According to HSE03, a Zn₃AuCa(100) slab in I4mm, no. 107 (4.1 Å film) (remark: doubtful) has a DOS within ~0.2 eV of E_F of 0.425 states/eV per atom.
At the DFT-HSE06 level, Au substituting for Cu in a sheet of Cu2CrS4 (1 in 8) shows a calculated largest energy gap near the Fermi level of 1.072 eV and a calculated ε(lowest unoccupied) − ε(highest occupied) of 1.072 eV.